Calculated properties

| Compound | Space group | Case | Functional | Result |
|---|---|---|---|---|
| triclinic C$_{5}$H$_{3}$ClN$_{2}$O$_{2}$ | P1 | - | r2SCAN+D3(BJ) | lowest optical phonon at the zone centre (negative if imaginary) 58.96 cm⁻¹ |
| tetragonal Ba$_{2}$IrZnN | P4/mmm | under uniaxial strain of -1% in the [110] direction | rev-vdW-DF2 | lowest optical phonon at the zone centre (negative if imaginary) 18.47 cm⁻¹ |
| rhombohedral Ti$_{2}$CuAl$_{3}$ | R$\bar{3}$m | (11$\bar{2}$0) in-plane biaxial strain of +0.75% | hybrid DFT (HSE06) | lowest optical phonon at the zone centre (negative if imaginary) 115.9 cm⁻¹ |
| γ-H$_{4}$NBr | P4/nmm | +1.5% uniaxial deformation along [100], cell otherwise fixed | HSE06+D3 | lowest optical phonon at the zone centre (negative if imaginary) 72.35 cm⁻¹ |
| rhombohedral cadmium monoxide | R3m | - | DFT-PBEsol | lowest optical phonon at the zone centre (negative if imaginary) 41.55 cm⁻¹; mean lattice thermal conductivity at 300 K 11.43 W/(m K); lattice thermal conductivity across the c axis at 300 K 11.37 W/(m K); lattice thermal conductivity along the c axis at 300 K 11.55 W/(m K); mean lattice thermal conductivity at 300 K with a single isotope of each element 11.86 W/(m K) |
| hexagonal Sc$_{2}$GeTe | P6$_{3}$/mmc | +3.6% uniaxial deformation along [11$\bar{2}$0], cell otherwise fixed | DFT (r2SCAN) | lowest optical phonon at the zone centre (negative if imaginary) 72.08 cm⁻¹ |
| rhombohedral YHBrI | R3m | - | r2SCAN+D3(BJ) | lowest optical phonon at the zone centre (negative if imaginary) 87.83 cm⁻¹ |
| rhombohedral graphite (carbon) | R$\bar{3}$m | - | optPBE-vdW | lowest optical phonon at the zone centre (negative if imaginary) 852.8 cm⁻¹ |
| trigonal LaZrCo$_{2}$Si$_{2}$ | P$\bar{3}$m1 | - | DFT (r2SCAN) | lowest optical phonon at the zone centre (negative if imaginary) 86.46 cm⁻¹ |
| Hf2TiN | P63/mmc | - | DFT-PBEsol | lowest optical phonon at the zone centre (negative if imaginary) 40.29 cm⁻¹ |
| trigonal Nb$_{3}$VP$_{4}$ | P3m1 | - | hybrid DFT (HSE06) | lowest optical phonon at the zone centre (negative if imaginary) 122.5 cm⁻¹ |
| rhombohedral Mo$_{2}$Cr$_{3}$Fe | R$\bar{3}$m | +3% uniaxial deformation along [11$\bar{2}$0], cell otherwise fixed | DFT (r2SCAN) | lowest optical phonon at the zone centre (negative if imaginary) 104.8 cm⁻¹ |
| trigonal MgSc$_{2}$GeO$_{6}$ | P$\bar{3}$m1 | +1.6% equibiaxial strain in (0001), other strain components zero | DFT-PBEsol | lowest optical phonon at the zone centre (negative if imaginary) 57.75 cm⁻¹ |
| orthorhombic TaWSi$_{2}$ | Amm2 | - | hybrid DFT (HSE06) | lowest optical phonon at the zone centre (negative if imaginary) 124.2 cm⁻¹ |
| cubic Ba$_{2}$HfPtO$_{6}$ | Fm$\bar{3}$m | - | DFT-PBEsol | lowest optical phonon at the zone centre (negative if imaginary) 114.4 cm⁻¹; mean electronic relative permittivity 5.888; mean lattice thermal conductivity at 300 K 7.976 W/(m K); mean lattice thermal conductivity at 300 K with a single isotope of each element 8.016 W/(m K); long-wavelength refractive index (mean over directions) 2.427; birefringence (extraordinary less ordinary index) 0.000 |
| orthorhombic CdHg$_{2}$ZnTeS$_{3}$ | Amm2 | +6.75% [010]/[001] shear strain | PET-MAD-S 1.6 (machine-learned potential) | lowest optical phonon at the zone centre (negative if imaginary) 19.39 cm⁻¹ |